First-principles data

Calculations on the formation of C2H6* and Zn* from Zn(C2H5)* and H* on Mo(110) with harmonic transition-state theory on RPBE//rev-vdW-DF2 (remark: only an estimate, as no saddle converged) yield a 200 °C forward rate constant per site at unit coverages, log10(k/s⁻¹) of -4.0, a 300 °C forward rate constant per site at unit coverages, log10(k/s⁻¹) of -1.3, a 400 °C forward rate constant per site at unit coverages, log10(k/s⁻¹) of 0.7 and a log10 of the site-normalized backward rate constant in s⁻¹ at unit coverages, 300 °C of -0.6.
With harmonic transition-state theory on r2SCAN+rVV10//rev-vdW-DF2, we obtain for the bond scission of adsorbed Mo(C6H6)2 that gives Mo(C6H6)* and C6H6* on Si-terminated MoSi2(112) with the tetragonal crystal structure (remark: the same calculation in rev-vdW-DF2 missed its lab check on barriers; the path may rise further; only an estimate, as no saddle converged) a log10 of the forward rate coefficient in s⁻¹ at 200 °C of -8.7, a log10 of the forward rate coefficient in s⁻¹ at 300 °C of -4.9, a log10 of the forward rate coefficient in s⁻¹ at 400 °C of -2.2, a log10 of the site-normalized backward rate constant in s⁻¹ at unit coverages, 300 °C of -34.3 and a log10 of the reactive sticking coefficient at 300 °C of -12.6.
Calculations on H atom transfer from adsorbed SiH3Br to the Si-terminated Mo3Si(110) surface, leaving SiH2Br* with harmonic transition-state theory on RPBE//rev-vdW-DF2 (remark: it probably has a faster way to split) yield a log10 of the forward rate coefficient in s⁻¹ at 200 °C of 10.4, a log10 of the forward rate coefficient in s⁻¹ at 300 °C of 10.9, a log10 of the forward rate coefficient in s⁻¹ at 400 °C of 11.3 and a log10 of the reactive sticking coefficient at 300 °C of 0.0.
Calculations on the reaction RhO(cod)* → Rh(cod)* + O* on Rh(211) (cod: 1,5-cyclooctadiene) with harmonic transition-state theory on r2SCAN+rVV10//rev-vdW-DF2 (remark: the same calculation in rev-vdW-DF2 missed its lab check on barriers; the slab's lower magnetic state isn't used) yield a log10 of the forward rate coefficient in s⁻¹ at 200 °C of 9.9, a log10 of the forward rate coefficient in s⁻¹ at 300 °C of 10.5, a log10 of the forward rate coefficient in s⁻¹ at 400 °C of 10.8 and a log10 of the site-normalized backward rate constant in s⁻¹ at unit coverages, 300 °C of 6.3.
With harmonic transition-state theory on RPBE//rev-vdW-DF2, we obtain for the reaction Al(CH3)2* → Al(CH3)* + CH3* on Cu(111) a log10 of the forward rate coefficient in s⁻¹ at 200 °C of 4.3, a log10 of the forward rate coefficient in s⁻¹ at 300 °C of 5.6, a log10 of the forward rate coefficient in s⁻¹ at 400 °C of 6.5 and a log10 of the site-normalized backward rate constant in s⁻¹ at unit coverages, 300 °C of 10.4.
With harmonic transition-state theory on rev-vdW-DF2, we obtain for the reaction Ni(CH2CHCH2)(Cp)* + H* → Ni(CH2CHCH2)* + CpH* on Ni/Si-terminated NiSi(111) (remark: this method missed its lab check on barriers; the path may rise further; the barrier may be far too high, as the path may not begin at the reactant's lowest pose; only an estimate, as no saddle converged) a 200 °C forward rate constant per site at unit coverages, log10(k/s⁻¹) of -4.0, a 300 °C forward rate constant per site at unit coverages, log10(k/s⁻¹) of -1.0, a 400 °C forward rate constant per site at unit coverages, log10(k/s⁻¹) of 1.1 and a log10 of the site-normalized backward rate constant in s⁻¹ at unit coverages, 300 °C of -16.4.
With harmonic transition-state theory on RPBE//rev-vdW-DF2, we obtain for the reaction Co(acac)3* → Co(CH3C(O)CHC(CH2)O)(acac)2* + H* on Al/Co-terminated CoAl(110) (acac: acetylacetonate) (remark: the reactant is unbound in this method, so this means little) a log10 of the forward rate coefficient in s⁻¹ at 200 °C of 10.1, a log10 of the forward rate coefficient in s⁻¹ at 300 °C of 10.6 and a log10 of the forward rate coefficient in s⁻¹ at 400 °C of 10.9.
Calculations on the reaction Mo((CH3)3CNH)(NH3)* → Mo((CH3)3CNH)(NH2)* + H* on Mo/N-terminated β-Mo2N(001) with harmonic transition-state theory on RPBE//rev-vdW-DF2 (remark: the program warned about an electronic state) yield a log10 of the forward rate coefficient in s⁻¹ at 200 °C of 6.1, a log10 of the forward rate coefficient in s⁻¹ at 300 °C of 7.2, a log10 of the forward rate coefficient in s⁻¹ at 400 °C of 8.0 and a log10 of the site-normalized backward rate constant in s⁻¹ at unit coverages, 300 °C of -1.4.
With harmonic transition-state theory on rev-vdW-DF2, we obtain for the dissociation of adsorbed CH3C(CH)OH into adsorbed CH3C(CH)O and H on Ir(111) (remark: this method missed its lab check on barriers) a log10 of the forward rate coefficient in s⁻¹ at 200 °C of 10.5, a log10 of the forward rate coefficient in s⁻¹ at 300 °C of 11.2, a log10 of the forward rate coefficient in s⁻¹ at 400 °C of 11.6 and a log10 of the site-normalized backward rate constant in s⁻¹ at unit coverages, 300 °C of 5.0.
With harmonic transition-state theory on r2SCAN+rVV10//rev-vdW-DF2, we obtain for the reaction Ru(Me-amd)(CO)2* → Ru(Me-amd)(CO)* + CO* on Al-terminated RuAl(100) (Me-amd: N,N'-dimethylacetamidinate) (remark: the same calculation in rev-vdW-DF2 missed its lab check on barriers; the saddle has no imaginary mode on a rigid slab; the barrier may be too low, as DFT didn't follow the whole path) a log10 of the forward rate coefficient in s⁻¹ at 200 °C of -5.6, a log10 of the forward rate coefficient in s⁻¹ at 300 °C of -2.3, a log10 of the forward rate coefficient in s⁻¹ at 400 °C of 0.0 and a log10 of the site-normalized backward rate constant in s⁻¹ at unit coverages, 300 °C of 4.9.
Calculations on the reaction Ir(EtCp)(cod)* + H* → Ir(cod)* + EtCpH* on Al/Ir-terminated IrAl(110) (EtCpH: 1-ethylcyclopentadiene, cod: 1,5-cyclooctadiene) with harmonic transition-state theory on RPBE//rev-vdW-DF2 (remark: the path may rise further; a lower path, on which other bonds change too, may exist; only an estimate, as no saddle converged) yield a 200 °C forward rate constant per site at unit coverages, log10(k/s⁻¹) of -8.9, a 300 °C forward rate constant per site at unit coverages, log10(k/s⁻¹) of -5.1, a 400 °C forward rate constant per site at unit coverages, log10(k/s⁻¹) of -2.4 and a log10 of the site-normalized backward rate constant in s⁻¹ at unit coverages, 300 °C of -14.9.
With harmonic transition-state theory on optB88-vdW//rev-vdW-DF2, we obtain for the reaction Hf(N(CH3)2)2(NH)* → Hf(N(CH3)2)(NH)* + N(CH3)2* on Hf/N-terminated HfN(100) (remark: the same calculation in rev-vdW-DF2 missed its lab check on barriers; the program warned about an electronic state) a log10 of the forward rate coefficient in s⁻¹ at 200 °C of -1.6, a log10 of the forward rate coefficient in s⁻¹ at 300 °C of 1.0, a log10 of the forward rate coefficient in s⁻¹ at 400 °C of 2.8 and a log10 of the site-normalized backward rate constant in s⁻¹ at unit coverages, 300 °C of 2.7.
With harmonic transition-state theory on rev-vdW-DF2, we obtain for bond cleavage in Ta(NH2)I3* yielding Ta(NH2)I2* + I* on ε-TaN(10-11) terminated by N atoms (remark: this method missed its lab check on barriers; further bonds break past the saddle) a log10 of the forward rate coefficient in s⁻¹ at 200 °C of 12.0, a log10 of the forward rate coefficient in s⁻¹ at 300 °C of 12.0, a log10 of the forward rate coefficient in s⁻¹ at 400 °C of 12.1 and a log10 of the site-normalized backward rate constant in s⁻¹ at unit coverages, 300 °C of 7.3.
With harmonic transition-state theory on RPBE//rev-vdW-DF2, we obtain for the conversion of the adsorbates Al(CH3CH(CH2)CH3)3Cl and Ta(CH3)3Cl into the adsorbates Al(CH3CH(CH2)CH3)2Cl and Ta(CH3CH(CH2)CH3)(CH3)3Cl on Al3Ta(110) terminated by aluminum a 200 °C forward rate constant per site at unit coverages, log10(k/s⁻¹) of -20.3, a 300 °C forward rate constant per site at unit coverages, log10(k/s⁻¹) of -14.8 and a 400 °C forward rate constant per site at unit coverages, log10(k/s⁻¹) of -10.8.
Calculations on the reaction Ru(cyclo[C(CH(CH3)2)CHCHC(CH2)CHCH])(chd)* → Ru(chd)* + cyclo[C(CH(CH3)2)CHCHC(CH2)CHCH]* on Ru(0001) (chd: 1,3-cyclohexadiene) with harmonic transition-state theory on optB88-vdW//rev-vdW-DF2 (remark: the same calculation in rev-vdW-DF2 missed its lab check on barriers) yield a log10 of the forward rate coefficient in s⁻¹ at 200 °C of 5.6, a log10 of the forward rate coefficient in s⁻¹ at 300 °C of 6.9, a log10 of the forward rate coefficient in s⁻¹ at 400 °C of 7.8 and a log10 of the site-normalized backward rate constant in s⁻¹ at unit coverages, 300 °C of 2.6.
Calculations on the C2H5* → CH3CH* + H* step on ruthenium/silicon-terminated CsCl-type RuSi(110) with harmonic transition-state theory on RPBE//rev-vdW-DF2 yield a log10 of the forward rate coefficient in s⁻¹ at 200 °C of 2.5, a log10 of the forward rate coefficient in s⁻¹ at 300 °C of 4.2, a log10 of the forward rate coefficient in s⁻¹ at 400 °C of 5.4 and a log10 of the site-normalized backward rate constant in s⁻¹ at unit coverages, 300 °C of 10.1.
Calculations on the reaction Sc(CH3C(O)CHC(CH2)O)(acac)* → Sc(acac)* + CH3C(O)CHC(CH2)O* on Al/Sc-terminated Al3Sc(111) (acac: acetylacetonate) with harmonic transition-state theory on optB88-vdW//rev-vdW-DF2 (remark: the same calculation in rev-vdW-DF2 missed its lab check on barriers) yield a log10 of the forward rate coefficient in s⁻¹ at 200 °C of -9.2, a log10 of the forward rate coefficient in s⁻¹ at 300 °C of -5.3, a log10 of the forward rate coefficient in s⁻¹ at 400 °C of -2.6 and a log10 of the site-normalized backward rate constant in s⁻¹ at unit coverages, 300 °C of 0.8.
Calculations on cyclo[CH2CH2CH2CH2CH]* + * → cyclo[CH2CH2CH2CHCH]* + H* on TiN(100) (N/Ti-terminated) with harmonic transition-state theory on r2SCAN+rVV10//rev-vdW-DF2 (remark: the same calculation in rev-vdW-DF2 missed its lab check on barriers) yield a log10 of the forward rate coefficient in s⁻¹ at 200 °C of 1.9, a log10 of the forward rate coefficient in s⁻¹ at 300 °C of 4.0, a log10 of the forward rate coefficient in s⁻¹ at 400 °C of 5.4 and a log10 of the site-normalized backward rate constant in s⁻¹ at unit coverages, 300 °C of 8.1.
With harmonic transition-state theory on rev-vdW-DF2, we obtain for SiFN(CH3)2* dissociation to SiN(CH3)2* + F* on Ni-terminated δ-Ni2Si(100) (cell axes ordered b < a < c) (remark: this method missed its lab check on barriers) a log10 of the forward rate coefficient in s⁻¹ at 200 °C of -0.4, a log10 of the forward rate coefficient in s⁻¹ at 300 °C of 1.9, a log10 of the forward rate coefficient in s⁻¹ at 400 °C of 3.6 and a log10 of the site-normalized backward rate constant in s⁻¹ at unit coverages, 300 °C of 8.2.
With harmonic transition-state theory on r2SCAN+rVV10//rev-vdW-DF2, we obtain for the reaction CH3CH2CH2* → CH3CHCH2* + H* on Al/Ni-terminated NiAl(110) (remark: the same calculation in rev-vdW-DF2 missed its lab check on barriers) a log10 of the forward rate coefficient in s⁻¹ at 200 °C of 6.7, a log10 of the forward rate coefficient in s⁻¹ at 300 °C of 7.8, a log10 of the forward rate coefficient in s⁻¹ at 400 °C of 8.5 and a log10 of the site-normalized backward rate constant in s⁻¹ at unit coverages, 300 °C of 6.7.
Calculations on the dissociation of adsorbed (CH3)3CNH2 into adsorbed CH3C(CH2)(CH3)NH2 and H on Ni(111) with harmonic transition-state theory on rev-vdW-DF2 (remark: this method missed its lab check on barriers) yield a log10 of the forward rate coefficient in s⁻¹ at 200 °C of 5.6, a log10 of the forward rate coefficient in s⁻¹ at 300 °C of 6.7, a log10 of the forward rate coefficient in s⁻¹ at 400 °C of 7.6, a log10 of the site-normalized backward rate constant in s⁻¹ at unit coverages, 300 °C of 7.8 and a log10 of the reactive sticking coefficient at 300 °C of -0.4.
Calculations on the reaction HN(CH3)2* → N(CH3)2* + H* on Si-terminated C54-TiSi2(111) with harmonic transition-state theory on r2SCAN+rVV10//rev-vdW-DF2 (remark: the same calculation in rev-vdW-DF2 missed its lab check on barriers) yield a log10 of the forward rate coefficient in s⁻¹ at 200 °C of 4.2, a log10 of the forward rate coefficient in s⁻¹ at 300 °C of 5.7, a log10 of the forward rate coefficient in s⁻¹ at 400 °C of 6.7, a log10 of the site-normalized backward rate constant in s⁻¹ at unit coverages, 300 °C of 3.2 and a log10 of the reactive sticking coefficient at 300 °C of -2.7.
Calculations on SiHCH2CHCH2* → CH2CHCH2* + SiH* on Co/Si-terminated CoSi(100) with harmonic transition-state theory on RPBE//rev-vdW-DF2 yield a log10 of the forward rate coefficient in s⁻¹ at 200 °C of 0.9, a log10 of the forward rate coefficient in s⁻¹ at 300 °C of 3.0, a log10 of the forward rate coefficient in s⁻¹ at 400 °C of 4.5 and a log10 of the site-normalized backward rate constant in s⁻¹ at unit coverages, 300 °C of 5.0.
With harmonic transition-state theory on RPBE//rev-vdW-DF2, we obtain for the surface reaction Ti(N(CH3)2)Cl2(ads) → TiCl2(ads) + N(CH3)2(ads) on Al-terminated γ-TiAl(110) (remark: may include the slab's own magnetism) a log10 of the forward rate coefficient in s⁻¹ at 200 °C of 4.3, a log10 of the forward rate coefficient in s⁻¹ at 300 °C of 5.8, a log10 of the forward rate coefficient in s⁻¹ at 400 °C of 6.9 and a log10 of the site-normalized backward rate constant in s⁻¹ at unit coverages, 300 °C of 7.7.
Calculations on bond scission in adsorbed SiIOC(CH3)(CHC(CH3)(O)) yielding the adsorbates SiOC(CH3)(CHC(CH3)(O)) and I on the Si-terminated (011) facet of PtSi (cell edges b < a < c) with harmonic transition-state theory on optB88-vdW//rev-vdW-DF2 (remark: the same calculation in rev-vdW-DF2 missed its lab check on barriers) yield a log10 of the forward rate coefficient in s⁻¹ at 200 °C of 9.3, a log10 of the forward rate coefficient in s⁻¹ at 300 °C of 9.8, a log10 of the forward rate coefficient in s⁻¹ at 400 °C of 10.2 and a log10 of the site-normalized backward rate constant in s⁻¹ at unit coverages, 300 °C of 9.5.
Calculations on HCO(ads) → CH(ads) + O(ads) on Si-terminated RhSi(011) (MnP type, axes b < a < c) with harmonic transition-state theory on RPBE//rev-vdW-DF2 yield a log10 of the forward rate coefficient in s⁻¹ at 200 °C of 0.3, a log10 of the forward rate coefficient in s⁻¹ at 300 °C of 2.6, a log10 of the forward rate coefficient in s⁻¹ at 400 °C of 4.2 and a log10 of the site-normalized backward rate constant in s⁻¹ at unit coverages, 300 °C of 7.9.